Computed values

Calculations on As on Cu's site in CuAsO4 (C2/m) with HSE06 (remark: further charges may be stable) yield an E(2+/0) - E$_{VBM}$ of 1.29 eV and an E$_{CBM}$ - E(2+/0) of 0.86 eV.
Calculations on a Pb substitutional on Ga in monoclinic gallium oxide (Wyckoff position 4i (0.34, 0, 0.19)) with r²SCAN with HSE06 band edges yield an E(+/0) - E$_{VBM}$ of 3.33 eV and an E$_{CBM}$ - E(+/0) of 0.85 eV.
With r²SCAN with HSE06 band edges, we obtain for a vacant vanadium site in Ba$_2$VN$_3$ (Cmce) (remark: further charges may be stable) an E(+/-) - E$_{VBM}$ of 1.57 eV, an E$_{CBM}$ - E(+/-) of 0.83 eV, an E(-/2-) - E$_{VBM}$ of 2.08 eV and an E$_{CBM}$ - E(-/2-) of 0.32 eV.
Calculations on interstitial Au in a-Hf$_{16.67}$Si$_{16.67}$O$_{66.67}$ (averaged over sites) with HSE06 (remark: this method failed its lab check; a learned potential made the glass) yield an E(+/-) - E$_{VBM}$ of 3.33 eV and an E$_{CBM}$ - E(+/-) of 2.61 eV.
With HSE06, we obtain for a C substitutional on Al in TiSi2-type RuAl$_2$ (remark: further charges may be stable) an E(-/2-) - E$_{VBM}$ of 0.29 eV and an E$_{CBM}$ - E(-/2-) of 0.30 eV.
With HSE06, we obtain for a vacant P site in AlGeP (P3m1) (1c site (2/3, 1/3, 0.41)) an E(+/0) - E$_{VBM}$ of 0.53 eV, an E$_{CBM}$ - E(+/0) of 0.76 eV, an E(0/-) - E$_{VBM}$ of 0.60 eV and an E$_{CBM}$ - E(0/-) of 0.69 eV.
Calculations on a Cr substitutional on Hf in CaBi$_2$HfO$_6$ (R3) with r²SCAN with HSE06 band edges (remark: further charges may be stable) yield an E(-/4-) - E$_{VBM}$ of 3.45 eV and an E$_{CBM}$ - E(-/4-) of 0.84 eV.
Calculations on the O self-interstitial in Y$_3$ScO$_6$ (R-3) with HSE06 yield an E(2+/+) - E$_{VBM}$ of 0.16 eV, an E$_{CBM}$ - E(2+/+) of 6.03 eV, an E(+/0) - E$_{VBM}$ of 0.85 eV, an E$_{CBM}$ - E(+/0) of 5.34 eV, an E(0/2-) - E$_{VBM}$ of 2.53 eV and an E$_{CBM}$ - E(0/2-) of 3.66 eV.
With HSE06, we obtain for Sn vacancy in BaGaSnH (P3m1) an E(+/0) - E$_{VBM}$ of 0.02 eV, an E$_{CBM}$ - E(+/0) of 0.80 eV, an E(0/-) - E$_{VBM}$ of 0.40 eV, an E$_{CBM}$ - E(0/-) of 0.42 eV, an E(-/2-) - E$_{VBM}$ of 0.51 eV and an E$_{CBM}$ - E(-/2-) of 0.31 eV.
Calculations on a N substitutional on O in Zn$_3$BeO$_4$ (Pmn2$_1$) (on the 4b lattice site at 0.22, 0.68, 0.6) with HSE06 yield an E(0/-) - E$_{VBM}$ of 1.66 eV and an E$_{CBM}$ - E(0/-) of 1.82 eV.
With HSE06, we obtain for N on O's site next to N on O's site in rhombohedral LaAlO3 (R-3c) an E(+/0) - E$_{VBM}$ of 2.48 eV, an E$_{CBM}$ - E(+/0) of 2.99 eV, an E(0/2-) - E$_{VBM}$ of 2.58 eV and an E$_{CBM}$ - E(0/2-) of 2.88 eV.
Calculations on Se vacancy in Ag2HgSnSe3S (Cm) (site 2a at 0.65 0 0.22) with DD-RSH-CAM (remark: further charges may be stable) yield an E(2+/0) - E$_{VBM}$ of 0.31 eV and an E$_{CBM}$ - E(2+/0) of 0.44 eV.
With HSE06, we obtain for a vacant Si site in Be$_2$SnSiAs$_4$ (I-4) (remark: further charges may be stable) an E(+/0) - E$_{VBM}$ of 0.05 eV and an E$_{CBM}$ - E(+/0) of 1.26 eV.
With r²SCAN with HSE06 band edges, we obtain for a Nb substitutional on Zr in Sr$_7$Zr(BO$_3$)$_6$ (R-3) an E(+/0) - E$_{VBM}$ of 3.54 eV, an E$_{CBM}$ - E(+/0) of 2.33 eV, an E(0/-) - E$_{VBM}$ of 4.45 eV, an E$_{CBM}$ - E(0/-) of 1.42 eV, an E(-/2-) - E$_{VBM}$ of 5.27 eV and an E$_{CBM}$ - E(-/2-) of 0.59 eV.
With HSE06, we obtain for the O self-interstitial in In$_3$PO$_4$ (P6$_3$) (remark: further charges may be stable) an E(0/2-) - E$_{VBM}$ of 0.61 eV and an E$_{CBM}$ - E(0/2-) of 0.57 eV.
With DD-RSH-CAM, we obtain for a vacant Ga site in half-Heusler TaPtGa (remark: further charges may be stable) an E(2-/3-) - E$_{VBM}$ of 0.81 eV and an E$_{CBM}$ - E(2-/3-) of 0.44 eV.
With r²SCAN with HSE06 band edges, we obtain for a W substitutional on Ta in wolframite-type gallium tantalate (P2/c) an E(2-/3-) - E$_{VBM}$ of 5.02 eV and an E$_{CBM}$ - E(2-/3-) of 0.12 eV.
With HSE06, we obtain for a vacant Ge site in stannite Ag$_2$CdGeSe$_4$ an E(2+/+) - E$_{VBM}$ of 0.43 eV and an E$_{CBM}$ - E(2+/+) of 0.44 eV.
With r²SCAN with HSE06 band edges, we obtain for a vacant Hf site in ordered Hf$_{0.5}$Ti$_{0.5}$O$_2$ (I4$_1$/a) an E(+/4-) - E$_{VBM}$ of 1.51 eV and an E$_{CBM}$ - E(+/4-) of 3.45 eV.
With HSE06, we obtain for a Li substitutional on Mo in molybdenite (molybdenum disulfide) (P6$_3$/mmc) (remark: further charges may be stable) an E(0/-) - E$_{VBM}$ of 0.13 eV, an E$_{CBM}$ - E(0/-) of 1.20 eV, an E(-/2-) - E$_{VBM}$ of 0.90 eV and an E$_{CBM}$ - E(-/2-) of 0.43 eV.
Calculations on B on the Al site in BaAl$_2$O(BO$_3$)$_2$ (R32) with r²SCAN with HSE06 band edges (remark: further charges may be stable) yield an E(0/2-) - E$_{VBM}$ of 6.34 eV and an E$_{CBM}$ - E(0/2-) of 0.05 eV.
With HSE06, we obtain for a Sb substitutional on Sn in Cu$_2$CdSnTe$_4$ (I-42m) an E(+/0) - E$_{VBM}$ of 0.34 eV and an E$_{CBM}$ - E(+/0) of 0.37 eV.
Calculations on a N substitutional on S in magnesium sulfide (F-43m) with r²SCAN with HSE06 band edges (remark: further charges may be stable) yield an E(2+/0) - E$_{VBM}$ of 0.46 eV.
With DD-RSH-CAM, we obtain for a vacant As site in MgCdGe$_2$As$_4$ (I-4) an E(+/0) - E$_{VBM}$ of 0.46 eV, an E$_{CBM}$ - E(+/0) of 0.79 eV, an E(0/-) - E$_{VBM}$ of 0.49 eV and an E$_{CBM}$ - E(0/-) of 0.75 eV.
With r²SCAN with HSE06 band edges, we obtain for a F substitutional on O in anatase titanium dioxide (remark: further charges may be stable) an E(+/0) - E$_{VBM}$ of 3.63 eV.
With r²SCAN with HSE06 band edges, we obtain for a vacant Sn site in α-PbO2-type tin dioxide (Pbcn) an E(4+/3+) - E$_{VBM}$ of 0.51 eV, an E$_{CBM}$ - E(4+/3+) of 2.62 eV and an E$_{CBM}$ - E(3-/4-) of 0.20 eV.
With HSE06, we obtain for a vacant Sn site in 4H-tin disulfide (remark: further charges may be stable) an E(2+/0) - E$_{VBM}$ of 0.94 eV and an E$_{CBM}$ - E(2+/0) of 1.21 eV.
With r²SCAN with HSE06 band edges, we obtain for a Ti substitutional on Nb in gallium niobate (C2/m) an E(0/-) - E$_{VBM}$ of 1.25 eV and an E$_{CBM}$ - E(0/-) of 3.87 eV.
With DD-RSH-CAM, we obtain for a Cr substitutional on Al in AgCd$_2$AlTe$_4$ (I-42m) an E(0/-) - E$_{VBM}$ of 0.56 eV and an E$_{CBM}$ - E(0/-) of 1.66 eV.
Calculations on Cr on Cu's site in příbramite (CuSbSe2) (Pnma) with DD-RSH-CAM yield an E(+/0) - E$_{VBM}$ of 0.87 eV.
With DD-RSH-CAM, we obtain for S vacancy in CdIn4As4S (R3m) (remark: further charges may be stable) an E(2+/0) - E$_{VBM}$ of 0.17 eV and an E$_{CBM}$ - E(2+/0) of 0.38 eV.
Calculations on a La substitutional on Ba in Ba$_3$(VO)$_2$(PO$_4$)$_4$ (P-1) (Wyckoff position 2i (0.42, 0.79, 0.41)) with r²SCAN with HSE06 band edges (remark: further charges may be stable) yield an E(+/0) - E$_{VBM}$ of 2.19 eV and an E$_{CBM}$ - E(+/0) of 1.03 eV.